Simulation summary

r²SCAN gives Ba<sub>2</sub>ZrTiN<sub>4</sub> (barium zirconium titanium nitride) [P4mm] a cell length a of 4.065 angstrom, a lattice parameter c of 8.286 angstrom, a crystal density of 5.698 g/cc and an average nearest-neighbor distance of 2.190 angstrom.
r²SCAN predicts that AlAs<sub>2</sub>In<sub>5</sub>P<sub>4</sub> [P3m1] has a cell length a of 4.163 angstrom, a lattice parameter c of 20.55 angstrom, a crystal density of 4.710 g/cc and an average nearest-neighbor distance of 2.526 angstrom.
r²SCAN predicts that Ti<sub>3</sub>SnH (titanium tin hydride) [Pm-3m] has a cell length a of 4.162 angstrom, a crystal density of 6.067 g/cc and an average nearest-neighbor distance of 2.253 angstrom.
r²SCAN gives ordered ZnS<sub>0.25</sub>Se<sub>0.75</sub> [R3m] a cell length a of 3.957 angstrom, a lattice parameter c of 38.79 angstrom, a crystal density of 5.023 g/cc and an average nearest-neighbor distance of 2.405 angstrom.
r²SCAN gives ordered Ga<sub>0.2</sub>Al<sub>0.8</sub>N [I4/m] (under uniaxial strain of +1% in the [001] direction) a cell length a of 6.428 angstrom, a lattice parameter c of 4.114 angstrom, a crystal density of 4.840 g/cc, an average nearest-neighbor distance of 2.008 angstrom, a minimum first-shell distance around N of 1.998 angstrom and a distance from N to its farthest first-shell neighbor of 2.075 angstrom.
GGA-PBEsol gives Cl<sub>2</sub>Cs<sub>2</sub>F<sub>4</sub>Ti [C2/m] ((001) in-plane biaxial strain of +0.8%) a cell length a of 11.34 angstrom, a b lattice parameter of 6.907 angstrom, a lattice parameter c of 7.122 angstrom, a crystal density of 3.195 g/cc, an average nearest-neighbor distance of 2.248 angstrom and a minimum first-shell distance around F of 1.854 angstrom.
r²SCAN gives intermetallic Zr<sub>4</sub>RuCu [Cmmm] ((100) in-plane biaxial strain of -0.5%) a cell length a of 4.650 angstrom, a b lattice parameter of 10.71 angstrom, a lattice parameter c of 4.599 angstrom, a crystal density of 7.679 g/cc, an average nearest-neighbor distance of 2.820 angstrom and a minimum first-shell distance around Zr of 2.815 angstrom.
r²SCAN gives ordered Ga<sub>0.5</sub>Al<sub>0.5</sub>N [R3m] a cell length a of 3.137 angstrom, a lattice parameter c of 15.37 angstrom, a crystal density of 4.742 g/cc, an average nearest-neighbor distance of 1.902 angstrom and a minimum nearest-neighbour distance for Ga of 1.937 angstrom.
r²SCAN gives intermetallic Ti<sub>4</sub>RhPd [P4/mmm] a cell length a of 3.064 angstrom, a lattice parameter c of 9.953 angstrom, a crystal density of 7.124 g/cc, an average nearest-neighbor distance of 2.706 angstrom, a minimum first-shell distance around Pd of 2.729 angstrom and a distance from Pd to its farthest first-shell neighbor of 3.393 angstrom.
r²SCAN predicts that Mg<sub>6</sub>SnO<sub>8</sub> (magnesium tin oxide) [Fm-3m] has a cell length a of 8.537 angstrom, a crystal density of 4.191 g/cc and an average nearest-neighbor distance of 2.091 angstrom.
r²SCAN gives ordered MgS<sub>0.2</sub>Se<sub>0.8</sub> [Immm] (under uniaxial strain of +3.6% in the [010] direction) a cell length a of 3.795 angstrom, a b lattice parameter of 5.609 angstrom, a lattice parameter c of 18.99 angstrom, a crystal density of 3.857 g/cc, an average nearest-neighbor distance of 2.663 angstrom and a minimum first-shell distance around Se of 2.674 angstrom.
r²SCAN+D3(BJ) gives O<sub>2</sub>S<sub>2</sub>Sb<sub>4</sub>SeTe [Cm] (under uniaxial strain of -2% in the [010] direction) a cell length a of 11.55 angstrom, a b lattice parameter of 4.019 angstrom, a lattice parameter c of 10.48 angstrom, a crystal density of 5.568 g/cc, an average nearest-neighbor distance of 2.337 angstrom and a minimum first-shell distance around S of 2.432 angstrom.
Experiment gives Cu2ZnSnS4 (I-42m) a = 5.427, c = 10.848 Å (kesterite, powder, X-ray diffraction) and a density of 4.54 g/cm³ (kesterite, powder, measured density, not X-ray, direct density measurement). r²SCAN predicts that Cu2ZnSnS4 [I-42m] has a cell length a of 5.404 angstrom, a lattice parameter c of 10.85 angstrom, a crystal density of 4.604 g/cc and an average nearest-neighbor distance of 2.320 angstrom.
r²SCAN predicts that ScTlSnBr<sub>6</sub> (scandium thallium tin bromide) [P312] (under uniaxial strain of -1.5% in the [1-100] direction) has a cell length a of 7.296 angstrom, a lattice parameter c of 7.000 angstrom, a crystal density of 4.306 g/cc, an average nearest-neighbor distance of 2.768 angstrom, a minimum first-shell distance around Sc of 2.662 angstrom and a distance from Sc to its farthest first-shell neighbor of 2.671 angstrom.
HSE gives InAlP2 [P-4m2] a cell length a of 4.016 angstrom, a lattice parameter c of 11.38 angstrom, a crystal density of 3.685 g/cc, an average nearest-neighbor distance of 2.442 angstrom, a minimum first-shell distance around In of 2.525 angstrom and a distance from In to its farthest first-shell neighbor of 2.535 angstrom.
As measured, MgSiO3 (enstatite, Pbca) has a density of 3190 kg/m³. HSE gives magnesium metasilicate post-perovskite [Cmcm] a cell length a of 2.679 angstrom, a b lattice parameter of 9.085 angstrom, a lattice parameter c of 6.646 angstrom, a crystal density of 4.122 g/cc, an average nearest-neighbor distance of 1.839 angstrom and a Si–neighbour distance averaged over the 6 closest atoms of 1.795 angstrom.
GGA-PBEsol predicts that intermetallic Zr<sub>3</sub>Ir<sub>6</sub>Fe<sub>2</sub>Co [C2/m] has a cell length a of 9.416 angstrom, a b lattice parameter of 5.529 angstrom, a lattice parameter c of 6.716 angstrom, a crystal density of 15.18 g/cc, an average nearest-neighbor distance of 2.705 angstrom and a β angle of the conventional unit cell of 91.57 deg.
HSE predicts that Sc<sub>2</sub>GaN<sub>3</sub> (scandium gallium nitride) [I4/mmm] (under an applied pressure of 3 GPa) has a cell length a of 3.125 angstrom, a lattice parameter c of 13.11 angstrom, a crystal density of 5.233 g/cc, an average nearest-neighbor distance of 2.136 angstrom, a minimum first-shell distance around N of 2.134 angstrom and a distance from N to its farthest first-shell neighbor of 2.282 angstrom.
r²SCAN predicts that Ba<sub>3</sub>Ta<sub>2</sub>O<sub>8</sub> (barium tantalum oxide) [R-3m] has a cell length a of 6.074 angstrom, a lattice parameter c of 21.34 angstrom, a crystal density of 6.590 g/cc, an average nearest-neighbor distance of 2.031 angstrom and a Ba–neighbour distance averaged over the 4 closest atoms of 2.721 angstrom.
r²SCAN gives O<sub>2</sub>Ru<sub>2</sub>S<sub>4</sub>Sr [C2] a cell length a of 5.840 angstrom, a b lattice parameter of 10.19 angstrom, a lattice parameter c of 5.744 angstrom, a crystal density of 4.387 g/cc, an average nearest-neighbor distance of 2.160 angstrom and a β angle of the conventional unit cell of 94.73 deg.
r²SCAN gives La2ZrScGe2 [Immm] a cell length a of 4.346 angstrom, a b lattice parameter of 4.363 angstrom, a lattice parameter c of 16.30 angstrom, a crystal density of 6.008 g/cc, an average nearest-neighbor distance of 3.013 angstrom and a minimum first-shell distance around Ge of 2.907 angstrom.
r²SCAN+D3(BJ) predicts that HfNbSe<sub>4</sub> (hafnium niobium selenide) [P2/m] has a cell length a of 6.194 angstrom, a b lattice parameter of 3.605 angstrom, a lattice parameter c of 6.274 angstrom, a crystal density of 6.962 g/cc, an average nearest-neighbor distance of 2.619 angstrom and a Hf–neighbour distance averaged over the 6 closest atoms of 2.650 angstrom.
HSE predicts that BGa<sub>3</sub>P<sub>4</sub> [P-4m2] ((001) in-plane biaxial strain of +1.5%) has a cell length a of 3.724 angstrom, a lattice parameter c of 10.57 angstrom, a crystal density of 3.897 g/cc, an average nearest-neighbor distance of 2.259 angstrom, a minimum first-shell distance around Ga of 2.332 angstrom and a distance from Ga to its farthest first-shell neighbor of 2.343 angstrom.
HSE predicts that Ba5Te3SSe [Cm, no. 8] has a cell length a of 16.08 angstrom, a b lattice parameter of 4.813 angstrom, a lattice parameter c of 11.85 angstrom, a crystal density of 4.909 g/cc, an average nearest-neighbor distance of 3.354 angstrom and a β angle of the conventional unit cell of 119.5 deg.